{"compound": "amorphous InGaZnO4 (cooled at 3 K/ps)", "system": "O atom (bonded to 2 In and 2 Zn; 3.17 Å from the defect) at interstitial H (charge +1; as a hydroxyl; nearest metals Zn at 2.4 Å, Zn at 2.4 Å, In at 2.6 Å, Zn at 2.7 Å and In at 2.9 Å)", "method": "DFT (r2SCAN)", "remark": "such values missed their lab check; a learned potential made the glass", "¹⁷O NMR quadrupolar coupling parameter C_Q [MHz]": 2.92, "quadrupolar asymmetry": 0.12}
{"compound": "rutile SnO₂", "space_group": "P4₂/mnm", "system": "substitutional Sb impurity at the Sn site (Sb_{Sn}), defect charge +1, conc. 1E20 cm-3, w/o free-carrier scattering, directional avg.", "method": "PBEsol (partly with r2SCAN force constants) + T-matrix and Boltzmann transport", "remark": "the same calculation in r2SCAN missed its lab check on dopants that give free carriers", "phonon thermal conductivity at room temperature with the defect's mass mismatch but unchanged force constants [W/(m·K)]": 38.4}
{"compound": "β-Si₃N₄", "space_group": "P6₃/m", "system": "Ge-vacancy pair (Ge_{Si}–V_{Si}), charge -2, on the N site with 3 Si at 1.73 Å, atom: N with 2 Si at 1.62 to 1.63 Å, 1.9 Å from the defect", "method": "HSE06 ΔSCF on r2SCAN geometries", "remark": "such values missed their lab check", "N 1s binding energy shift with respect to the corresponding site in the pristine bulk [eV]": -3.58, "N 1s binding energy minus its site-averaged value in the defect-free lattice [eV]": -3.48}
{"compound": "isolated neutral Ar–Co diatomic system", "system": "energetically most favorable electronic state identified", "method": "scalar-relativistic r2SCAN", "E_HOMO at R = 1.1 Å [eV]": -5.24, "E_HOMO at R = 1.2 Å [eV]": -4.79, "E_HOMO at R = 1.3 Å [eV]": -4.92, "E_HOMO at R = 1.4 Å [eV]": -4.54, "E_HOMO at R = 1.5 Å [eV]": -4.27, "E_HOMO at R = 1.6 Å [eV]": -4.13}
{"compound": "H-terminated 4H-SiC(000-1) (except at the reaction site)", "system": "reaction H(g) + CH3* → CH4(g) (abstraction by a radical) at a surface C atom, H adsorbed on a neighboring C atom, simulation cell of 0.98 nm²", "method": "RPBE//r2SCAN+rVV10", "remark": "not checked against measurements", "adsorption energy prior to reaction (negative values indicate binding) [eV]": 0.03, "ΔE from infinitely separated reactants to infinitely separated products [eV]": -1.45, "pre-desorption reaction energy E_rxn (vs. separated reactants) [eV]": -1.37, "energy cost of releasing the product molecule from the surface into the gas phase [eV]": -0.08}
{"compound": "adsorbed CH₂ on Rh(111) with preadsorbed CH₃ at 6.0 per nm²", "system": "1.01 nm² surface supercell", "method": "optB88-vdW//rev-vdW-DF2", "remark": "the same calculation in rev-vdW-DF2 missed its lab check on clean surfaces; the search may have missed a lower arrangement of the layer", "ΔE_form (ref. CH₄(g) and H₂(g)) [eV]": 0.82, "adsorption energy difference from the bare surface (positive if weaker) [eV]": 0.06}
{"compound": "ZrHfO₄", "space_group": "P-1", "system": "substitutional Au impurity at the Zr site (Au_{Zr}), chemically ordered alloy", "method": "hybrid DFT (HSE06)", "r_min(Au–O), charge state q = +1 [Å]": 1.94, "gold displacement from the lattice site in the +1 charge state [Å]": 0.29, "r_min(Au–O), charge state q = -1 [Å]": 1.94, "gold displacement from the lattice site in the -1 charge state [Å]": 0.78, "r_min(Au–O), charge state q = -2 [Å]": 2.05, "gold displacement from the lattice site in the -2 charge state [Å]": 0.70}
{"compound": "Janus WSSe homobilayer with atomic sequence Se-W-S-S-W-Se and stacking sequence AbA BcB from bottom to top", "system": "stacking order: bottom → top, anions: uppercase", "method": "optB86b-vdW", "remark": "not checked against measurements", "VB edge position relative to E_vac on the upper side [eV]": -4.749, "vacuum-aligned CBM (top-side vacuum reference) [eV]": -3.621}
{"compound": "zinc-blende BP", "space_group": "F-43m", "system": "C on P's site, charge -1, no free-carrier scattering, 1e20 defects/cm³", "method": "HSE06 (partly with r2SCAN force constants) + T-matrix and Boltzmann transport", "remark": "the same calculation in r2SCAN missed its lab check on dopants that give free carriers; from a small supercell, whose images affect the defect strongly", "LTC at room temperature with a 20 nm boundary MFP [W/(m·K)]": 31.3, "LTC at room temperature with a 100 nm boundary MFP [W/(m·K)]": 87.5, "LTC at room temperature with a 1000 nm boundary MFP [W/(m·K)]": 218}
{"compound": "the gas-phase reaction Zn(iPr-amd)2 → Zn(iPr-amd) + iPr-amd", "system": "iPr-amd: N,N'-diisopropylacetamidinato", "method": "PBE0-D3(BJ)", "d_min(Zn-N) to the leaving ligand in the reactant [Å]": 2.020, "upper end of the range of Zn–N distances to the leaving ligand in the optimized reactant structure [Å]": 2.026, "total Wiberg-Mayer bond order to the dissociating ligand": 0.50, "total Bader charge of the departing ligand in the reactant complex [e]": -0.60, "non-ZPE-corrected dissociation energy to fragments in their unrelaxed geometries [kJ/mol]": 406}
{"compound": "substitutional vanadium (V on S) in free-standing 1L 2H-MoS₂", "method": "hybrid DFT (HSE06)", "remark": "such sites, shapes and spins missed their lab check", "separation between the V atom and its closest neighbour, S, for q = +1 [Å]": 2.50, "Bader charge of V for the defect in charge state +1 [e]": 1.07, "separation between the V atom and its closest neighbour, Mo, for q = 0 [Å]": 2.62, "Bader charge of V for the defect in charge state 0 [e]": 1.02, "separation between the V atom and its closest neighbour, Mo, for q = -1 [Å]": 2.65, "Bader charge of V for the defect in charge state -1 [e]": 0.91}
{"compound": "single antimony atom substituted into the copper lattice 3.6 Å beneath the (100) face", "method": "rev-vdW-DF2", "height of Sb relative to the top atomic plane of the clean surface [Å]": -3.47, "off-center displacement of Sb [Å]": 0.08, "shortest Sb–Cu distance [Å]": 2.62, "QTAIM charge of Sb [e]": 0.16, "greatest distance moved by a host atom [Å]": 0.21}
{"compound": "decomposition of surface-bound SiHCl to surface-bound SiCl and hydrogen adatom on Ni(111)", "method": "rev-vdW-DF2", "remark": "the saddle is mainly another motion than the bond's breaking", "d_TS(Si-H), breaking bond [Å]": 1.52, "absolute value of the transition-state imaginary frequency, frozen slab [1/cm]": 67, "net atomic Bader charges summed over the adsorbate in the transition state [e]": 0.32, "ΔE_ZPE‡ for the forward reaction [eV]": -0.02}
{"compound": "Si(100)-(2×1) with two Cl per dimer, one on each dimer atom", "system": "reaction Cl* + SiH3Me → H* + SiH2MeCl (SiH3Me = methylsilane), 1.18 nm² surface unit cell", "method": "HSE06-D3(BJ)//r2SCAN+rVV10", "remark": "not checked against measurements", "final-state energy with products adsorbed, relative to reactants at infinite separation [eV]": -0.17, "overall energy change of reaction from isolated reactants to isolated products [eV]": -0.08}
{"compound": "(Sc + P)-doped rutile TiO₂ (8-f.u. cell, Ti sites substituted with 1 Sc and 1 P)", "system": "most stable configuration found, cell and ions fully relaxed, Cm symmetry", "method": "DFT (PBEsol)", "remark": "not checked against measurements", "theoretical bandgap energy [eV]": 2.08}
{"compound": "CaTiO₃ (perovskite, 8 f.u.) with Al-for-Ti substitution (×2) and O vacancy (×1)", "system": "minimum-energy configuration among those sampled, fully optimized, P1 symmetry, a ≤ b ≤ c in pseudocubic notation", "method": "DFT (LDA)", "remark": "the same calculation in r2SCAN+rVV10 missed its lab check; the cell is polar, so this may be a frozen ferroelectric's response", "soft-mode frequency (E ∥ a) [1/cm]": 131, "soft-mode frequency along the b axis [1/cm]": 202, "wavenumber of the soft transverse optical phonon polarised along c [1/cm]": 57, "soft-mode share of the a-axis lattice permittivity": 0.12, "relative weight of the soft mode in the phonon part of the permittivity (E ∥ b)": 0.12, "ratio of the soft-mode dielectric strength to the ionic permittivity along c": 0.27}
{"compound": "amorphous 4:2:3 indium-gallium-zinc oxide", "system": "O atom (bonded to 2 In and 1 Ga; 2.92 Å from the defect) at an O vacancy holding one H (charge +1; as H on metal; the missing O was bonded to 1 In, 1 Ga and 1 Zn; nearest metals Ga at 1.8 Å, In at 2.1 Å, Zn at 2.4 Å, In at 3.2 Å and Zn at 3.3 Å)", "method": "DFT (r2SCAN)", "remark": "such values missed their lab check; a learned potential made the glass", "¹⁷O NMR quadrupolar coupling parameter C_Q [MHz]": 4.43, "quadrupolar asymmetry": 0.06}
{"compound": "amorphous SiO₂ with 4.1 OH/nm²", "system": "pentakis(dimethylamido)tantalum adsorbed on a full inhibitor layer of acetic acid (bound by AcOH + OH* → C2H3O2* + H2O; 3.4 per nm²), less one molecule per cell,, 1.45 nm² surface unit cell", "method": "transition-state theory on ωB97M-V//r2SCAN+rVV10", "remark": "not checked against measurements; one patch of a glass that a learned potential made; the slab has a lower form; with estimated vibrations", "activation energy of non-dissociative desorption at 250 °C (Arrhenius) [eV]": 0.79, "log10 k_des (k_des in s⁻¹) for desorption of the intact molecule at 150 °C": 10.2, "log10 k_des (k_des in s⁻¹) for desorption of the intact molecule at 250 °C": 12.0}
{"compound": "an extra Tl atom in organosilicate glass (SiCOH) with CH2 as a quarter of its bridges", "system": "charge +1, Fermi level at mid-gap, mean over cells' lowest sites", "method": "r2SCAN+rVV10 on r2SCAN geometries", "remark": "not checked against measurements; the glass is a bond-switching model", "E_sol (ref. bulk Tl) [eV]": 0.53, "solution energy relative to a free Tl atom [eV]": -1.82}
{"compound": "hydroxylated monoclinic HfO₂ (-111) facet with 2.3 terminal OH and 2.3 μ-OH groups per nm²", "system": "F atom (in CHF; bonded to C) of reacted CF2 (split into CHF (with H from the slab, on O) and F (on Hf)), surface coverage 0.76 nm⁻²", "method": "r2SCAN ΔSCF on r2SCAN+rVV10 geometries", "remark": "not checked against measurements; other products may be lower; less sure, as electrons probably drifted into a level that the hole pulls down", "F 1s binding energy minus that of F bonded to C in gaseous CF₂ [eV]": -1.81, "F 1s core-level shift minus its initial-state part, relative to F bonded to C in gas-phase CF₂ [eV]": -1.73}
{"compound": "4H-SiC (space group P6₃mc) in which As replaces 2.78% of the C atoms (1.3×10²¹ cm⁻³)", "system": "charge-neutral periodic doping, hexagonal site bonded to 4 silicon atoms, cell fixed to the undoped r2SCAN lattice, dopant site symmetry 3m, no spin-orbit interaction", "method": "HSE06 on r2SCAN geometries", "remark": "this method missed its lab check; another form is close in energy, and other methods may prefer it", "Drude effective mass of the dopant-free host with as many conduction electrons, modelled with rigid bands [m0]": 0.433, "unscreened ħω_p (undoped host, rigid bands, same electron concentration) [eV]": 2.07}
{"compound": "CHICO adsorbed on Ru(0001)", "method": "rev-vdW-DF2", "remark": "some starts fell apart, so it may be short-lived", "vibrational zero-point energy change accompanying adsorption [eV]": 0.01, "net atoms-in-molecules (AIM) charge of the adsorbate [e]": -0.64, "ΔΦ (after minus before adsorption) at one adsorbate per 1.02 nm² [eV]": -0.49, "largest harmonic frequency of the adsorbed species [1/cm]": 3030}
{"compound": "isolated neutral B–Ta diatomic system", "system": "lowest electronic state obtained, classical binary collision, repulsive part of the potential only, energy in the centre-of-mass frame", "method": "scalar-relativistic MP2", "remark": "not checked against measurements; less sure, as one determinant describes the pair poorly", "momentum transfer cross-section σ_mt at a collision energy of 100 eV [Å²]": 2.48, "momentum transfer cross-section σ_mt at a collision energy of 300 eV [Å²]": 1.46, "momentum transfer cross-section σ_mt at a collision energy of 1000 eV [Å²]": 0.703, "momentum transfer cross-section σ_mt at a collision energy of 3000 eV [Å²]": 0.321}
{"compound": "amorphous 3:1:2 indium-gallium-zinc oxide", "system": "In atom (bonded to 6 O at 2.10 to 2.45 Å), quenched, defect-free, sample ID 2", "method": "r2SCAN with semicore states", "remark": "such values missed their lab check, which had only other elements; a learned potential made the glass", "¹¹⁵In nuclear quadrupole coupling constant (C_Q) [MHz]": -265}